Simulation summary

According to HSE06, tetragonal Cs3BiBr6 (cesium hexabromobismuthate(III)) (P42/m) has a theoretical direct gap Eg^dir of 4.35 eV.